First-principles data

optB88-vdW predicts that tetragonal TlAuSe (P4/nmm, tetragonal) (remark: doubtful: it relaxed to a cell whose proportions differ from the given one's by over 8%) has a formation energy of -0.08 eV per atom. SevenNet-l3i5 (machine-learned potential) gives hexagonal UAgSn (P63/mmc, hexagonal) a formation energy of 0.01 eV per atom. GAM gives Ba2YFe3O8 (P4/mmm) (remark: doubtful: it includes the strain energy of another functional's geometry) a formation energy of -1.83 eV per atom. r2SCAN gives monoclinic Al2ZrTaN4 (P2/m, monoclinic) a formation energy of -1.35 eV per atom.